Computed values

| crystal | system | method | remark | initial-state ΔBE(O 1s) vs. the O mean in the defect-free film [eV] | ΔEB(O 1s, initial state) with respect to the same site in the defect-free cell [eV] |
|---|---|---|---|---|---|
| a-In–Ga–Zn–O with cation ratio In:Ga:Zn = 10:1:1 | O atom (bonded to 3 In; 3.22 Å from the defect) at interstitial H (charge +1; as a hydroxyl; nearest metals In at 2.5 Å, In at 2.7 Å, Ga at 2.7 Å, In at 2.8 Å and In at 2.9 Å) | r2SCAN | not checked against measurements; a learned potential made the glass; includes a lasting rearrangement of the glass; without the cell's charged background, about 0.2 eV higher per unit of positive charge; with the core hole its sign may differ | 0.28 | 0.55 |
| a-In–Ga–Zn–O with cation ratio In:Ga:Zn = 1:1:2 | O atom (bonded to 2 In and 2 Zn; 2.98 Å from the defect) at an O vacancy holding two H (charge 0; as two H on metals; the missing O was bonded to 1 In and 3 Zn; nearest metals Zn at 1.8 Å, In at 2.1 Å, Zn at 2.1 Å, Zn at 2.6 Å and Zn at 3.5 Å) | r2SCAN | not checked against measurements; a learned potential made the glass; with the core hole its sign may differ | 0.01 | 0.17 |
| underdense amorphous InGaZnO₄ of density 4.75 g/cm³ | O atom (bonded to 2 In and 1 Ga; 2.74 Å from the defect) at an O vacancy holding one H (charge +1; as H on metal; the missing O was bonded to 2 In and 1 Ga; nearest metals Ga at 1.7 Å, In at 2.0 Å, In at 2.4 Å, Ga at 3.3 Å and Zn at 3.8 Å) | r2SCAN | not checked against measurements; a learned potential made the glass; without the cell's charged background, about 0.2 eV higher per unit of positive charge; with the core hole its sign may differ | 0.15 | 0.32 |
| amorphous In-Ga-Zn oxide (In:Ga:Zn = 3:1:2) | O atom (bonded to 1 In, 1 Ga and 2 Zn; 2.61 Å from the defect) at interstitial H (charge -1; as a hydroxyl; nearest metals Zn at 2.5 Å, Ga at 2.6 Å, Zn at 2.6 Å, Zn at 2.6 Å and In at 2.7 Å) | r2SCAN | not checked against measurements; a learned potential made the glass; it may ionize in a larger cell; metals trap two of the electrons, and in HSE06 such forms are almost never as stable as charge +1; includes a lasting rearrangement of the glass; without the cell's charged background, about 0.2 eV higher per unit of positive charge; with the core hole its sign may differ | 0.49 | -0.28 |
| amorphous oxide of Ga and Zn in the atomic ratio 5:1 | O atom (bonded to 3 Ga and 1 Zn; 2.53 Å from the defect) at an O vacancy holding one H (charge +1; as H on metal; the missing O was bonded to 3 Ga; nearest metals Ga at 1.8 Å, Ga at 2.2 Å, Ga at 2.4 Å, Ga at 3.3 Å and Ga at 3.5 Å) | r2SCAN | not checked against measurements; a learned potential made the glass; without the cell's charged background, about 0.2 eV higher per unit of positive charge; with the core hole its sign may differ | 0.53 | 0.24 |
| a-In–Ga–Zn–O with cation ratio In:Ga:Zn = 3:2:1 | O atom (bonded to 2 In, 1 Ga and 1 Zn; 2.54 Å from the defect) at an O vacancy (charge 0; the missing O was bonded to 3 In and 1 Ga; nearest metals In at 1.4 Å, Ga at 2.1 Å, In at 2.3 Å, In at 2.6 Å and Zn at 3.3 Å) | r2SCAN | not checked against measurements; a learned potential made the glass; it may ionize in a larger cell; with the core hole its sign may differ | -0.17 | 0.22 |
| amorphous In-Ga-Zn oxide (In:Ga:Zn = 2:3:1) | O atom (bonded to 2 Ga and 2 Zn; 3.15 Å from the defect) at an O vacancy (charge +2; the missing O was bonded to 1 In and 2 Ga; nearest metals Ga at 2.2 Å, In at 2.3 Å, Ga at 2.4 Å, Ga at 3.4 Å and Zn at 3.5 Å) | r2SCAN | not checked against measurements; a learned potential made the glass; without the cell's charged background, about 0.2 eV higher per unit of positive charge; with the core hole its sign may differ | 0.40 | 0.31 |
| amorphous In-Ga-Zn oxide (In:Ga:Zn = 1:2:1) | O atom (bonded to 3 Ga and 1 Zn; 3.05 Å from the defect) at an O vacancy (charge +2; the missing O was bonded to 1 In and 2 Ga; nearest metals In at 1.8 Å, Ga at 2.1 Å, Ga at 2.9 Å, Zn at 3.2 Å and Ga at 3.3 Å) | r2SCAN | not checked against measurements; a learned potential made the glass; without the cell's charged background, about 0.2 eV higher per unit of positive charge; with the core hole its sign may differ | 0.47 | 0.00 |
| a-In–Ga–Zn–O with cation ratio In:Ga:Zn = 2:1:1 | O atom (bonded to 3 In and 1 Zn; 3.13 Å from the defect) at an O vacancy (charge 0; the missing O was bonded to 2 In and 2 Zn; nearest metals Zn at 1.6 Å, In at 1.9 Å, In at 2.2 Å, Zn at 2.4 Å and In at 3.5 Å) | r2SCAN | not checked against measurements; a learned potential made the glass; with the core hole its sign may differ | 0.45 | 0.34 |
| amorphous oxide of In and Ga in the atomic ratio 1:1 | O atom (bonded to 2 In and 1 Ga; 3.33 Å from the defect) at an O vacancy (charge 0; the missing O was bonded to 2 In and 1 Ga; nearest metals Ga at 1.5 Å, In at 1.7 Å, In at 2.7 Å, Ga at 3.1 Å and Ga at 3.2 Å) | r2SCAN | not checked against measurements; a learned potential made the glass; with the core hole its sign may differ | -0.40 | -0.10 |
| amorphous oxide of Ga and Zn in the atomic ratio 1:2 | O atom (bonded to 4 Zn; 2.60 Å from the defect) at interstitial H (charge -1; as a hydroxyl; nearest metals Ga at 2.3 Å, Zn at 2.4 Å, Ga at 2.7 Å, Ga at 2.8 Å and Zn at 2.9 Å) | r2SCAN | not checked against measurements; a learned potential made the glass; metals trap two of the electrons, and in HSE06 such forms are almost never as stable as charge +1; without the cell's charged background, about 0.2 eV higher per unit of positive charge; with the core hole its sign may differ | -0.38 | -0.03 |